Simulation summary

Within DFT-r2SCAN, ScTi2Ir9 (space group #123) is found to have a wavelength of the dip in R(λ) of 700 nm and a dip reflectance of 49 %. EuRu2P2 (space group #139) was studied in DFT-r2SCAN, where its wavelength of the dip in R(λ) equals 520 nm and its dip reflectance equals 41 %. Within DFT-r2SCAN, NbRhZn (space group #194) is found to have a wavelength of the dip in R(λ) of 700 nm and a dip reflectance of 57 %. Within DFT-r2SCAN, Y2ScSe3 (space group #71) is found to have a wavelength of the dip in R(λ) of 400 nm and a dip reflectance of 7 %. YScRh2 (space group #225) was studied in DFT-r2SCAN, where its wavelength of the dip in R(λ) equals 430 nm and its dip reflectance equals 28 %. Within DFT-r2SCAN, L21 ScPd2Ga is found to have a wavelength of the dip in R(λ) of 520 nm and a dip reflectance of 26 %. Within DFT-r2SCAN, La4RhAg3 (space group #123) is found to have a wavelength of the dip in R(λ) of 640 nm and a dip reflectance of 45 %. Within DFT-r2SCAN, PdAgGa4 (space group #70) is found to have a wavelength of the dip in R(λ) of 720 nm and a dip reflectance of 63 %. Within DFT-r2SCAN, Y2InAl2 (space group #127) is found to have a wavelength of the dip in R(λ) of 440 nm and a dip reflectance of 48 %. ScRhAs (space group #62) was studied in DFT-r2SCAN, where its wavelength of the dip in R(λ) equals 580 nm and its dip reflectance equals 44 %. Zr2Rh3Cd (space group #164) was studied in DFT-r2SCAN, where its wavelength of the dip in R(λ) equals 430 nm and its dip reflectance equals 44 %. La3Pt4Zn4 (space group #71) was studied in DFT-r2SCAN, where its wavelength of the dip in R(λ) equals 460 nm and its dip reflectance equals 43 %. Within DFT-r2SCAN, CaNi3Zn2 (space group #191) is found to have a wavelength of the dip in R(λ) of 420 nm and a dip reflectance of 40 %. ZnGaSn2 (space group #160) was studied in DFT-r2SCAN, where its wavelength of the dip in R(λ) equals 520 nm and its dip reflectance equals 67 %. Ti8Ta (space group I4/mmm) was studied in DFT-r2SCAN, where its wavelength of the dip in R(λ) equals 420 nm and its dip reflectance equals 49 %. Hf6NiIr5 (space group #71) was studied in DFT-r2SCAN, where its wavelength of the dip in R(λ) equals 460 nm and its dip reflectance equals 39 %. Mg3RhZn (space group #59) was studied in DFT-r2SCAN, where its wavelength of the dip in R(λ) equals 430 nm and its dip reflectance equals 54 %. Within DFT-r2SCAN, MgZrRuPt (space group F-43m) is found to have a wavelength of the dip in R(λ) of 490 nm and a dip reflectance of 44 %. Within DFT-r2SCAN, Ba2InSn7 (space group P-4m2) is found to have a wavelength of the dip in R(λ) of 660 nm and a dip reflectance of 60 %. Within DFT-r2SCAN, MgAl3Ge3 (space group #148) is found to have a wavelength of the dip in R(λ) of 720 nm and a dip reflectance of 33 %. Sr2MgZn3Ga4 (space group #115) was studied in DFT-r2SCAN, where its wavelength of the dip in R(λ) equals 600 nm and its dip reflectance equals 48 %. FeRhAl2 (space group #123) was studied in DFT-r2SCAN, where its wavelength of the dip in R(λ) equals 410 nm and its dip reflectance equals 36 %. Within DFT-r2SCAN, SrAlSi (space group #194) is found to have a wavelength of the dip in R(λ) of 690 nm and a dip reflectance of 25 %. Within DFT-r2SCAN, La2RuIr3Sb4 (space group #115) is found to have a wavelength of the dip in R(λ) of 720 nm and a dip reflectance of 45 %.